Computed values

Formula & Symmetry & Case & Theory & Remark & Result \\
\hline
tetragonal SrPbSn$_2$O$_6$ (strontium lead tin oxide) & I-42m & - & rSCAN & - & directional harmonic mean hole mass ⟨1/m$_h$*⟩⁻¹ 1.399 mₑ \\
tetragonal Zr$_4$Sn$_4$Fe$_2$CoNi & P4 & - & r2SCAN & doubtful: it includes the strain energy of another functional's geometry & ΔE$_{mix}$ vs. P4212 Zr$_2$Sn$_2$FeCo and P4212 Zr$_2$Sn$_2$FeNi -19.32 meV/atom \\
Ti3SiC & Cmcm & Zr substituting for Ti (14-fold site), 1 in 18 & PBEsol & - & unit-cell edge length a 3.133 Å; lattice constant b 10.35 Å; unit cell dimension c 8.281 Å; ⟨d$_{NN}$⟩ (dopant site, 2-fold coordination) 2.210 Å; relative change in mean atomic volume 1.479 % \\
monoclinic Hg$_2$AsCl$_2$ & C2/m & $\mathrm{V_{As}}^{0}$ defect (site 2 of 2), cell size N$_{atoms}$ = 40 & r2SCAN & - & average outward relaxation of the first-neighbor shell around the defect -0.327 Å; maximum atomic displacement in the host lattice 1.016 Å \\